beta-TiPt by r2SCAN meta-GGA (remark: doubtful) -> mean Fermi speed 4.055 10⁵ m/s
L10 NiCu by MS2 -> mean Fermi speed 3.409 10⁵ m/s
orthorhombic GaAl [Aem2] by DFT (PBE) (remark: doubtful) -> mean Fermi speed 6.962 10⁵ m/s
InGaNSb [P3m1], +0.5% biaxial strain in the (0001) plane by DFT-LDA (remark: doubtful) -> mean Fermi speed 4.214 10⁵ m/s
rhombohedral AgCuAl2 [R3m] by AM05 (remark: doubtful) -> mean Fermi speed 8.154 10⁵ m/s
L12 Cu3Ag [Pm-3m] by AM05 (remark: doubtful) -> mean Fermi speed 8.846 10⁵ m/s
trigonal WNb2 [P-3m1], biaxially strained by +1% in the (0001) plane, cell otherwise fixed by DFT (PBEsol) (remark: doubtful) -> mean Fermi speed 4.842 10⁵ m/s
δ-TaN by DFT (PBEsol) -> mean Fermi speed 10.02 10⁵ m/s
CuGeO2 [P4mm], at 1 GPa by r2SCAN+rVV10 (remark: doubtful: two programs disagree under rev-vdW-DF2) -> mean Fermi speed 4.876 10⁵ m/s
CdI2-type PdTe2 by vdW-DF-cx (remark: doubtful) -> mean Fermi speed 6.177 10⁵ m/s
L12 CuAu3 by r2SCAN meta-GGA -> mean Fermi speed 9.584 10⁵ m/s
rhombohedral GdScTe2 [R-3m] by SCAN -> mean Fermi speed 4.644 10⁵ m/s, largest atomic spin magnetic moment 6.979 μB
L12 LuAl3 by PW91 (remark: doubtful) -> mean Fermi speed 6.966 10⁵ m/s
4H-Ag, P63/mmc starting geometry by WC (remark: doubtful) -> mean Fermi speed 13.62 10⁵ m/s
rhombohedral PdCoOS [R3m], +1% (11-20) biaxial strain by DFT (PBE) -> mean Fermi speed 2.602 10⁵ m/s, strain-induced change in total energy 2.647 meV atom⁻¹, mean in-plane stress σ∥ (positive = tensile) 3.114 GPa
orthorhombic BaGe [Cmcm] by AM05 (remark: doubtful) -> mean Fermi speed 3.428 10⁵ m/s
cubic NbAl2 [Fm-3m] by DFT (PBE) (remark: doubtful) -> mean Fermi speed 3.735 10⁵ m/s
tetragonal CuInAg [I4mm] by DFT (PBE) (remark: doubtful) -> mean Fermi speed 11.77 10⁵ m/s
α-Mg by RPBE (remark: doubtful) -> mean Fermi speed 9.159 10⁵ m/s
hcp Co, -0.8% (0001) biaxial strain by DFT (PBEsol) (remark: doubtful) -> mean Fermi speed 3.546 10⁵ m/s
orthorhombic GaBNSb [Pmm2] by RPBE (remark: doubtful) -> mean Fermi speed 7.979 10⁵ m/s
HfMoN2 [P-6m2], on the lattice of HfZrN2 by DFT (PBE) (remark: doubtful) -> mean Fermi speed 3.167 10⁵ m/s
alpha′-Ag3In by DFT (PBE) -> mean Fermi speed 11.82 10⁵ m/s
fluorite-type PtSn2 [Fm-3m] by DFT (PBE) (remark: doubtful) -> mean Fermi speed 8.879 10⁵ m/s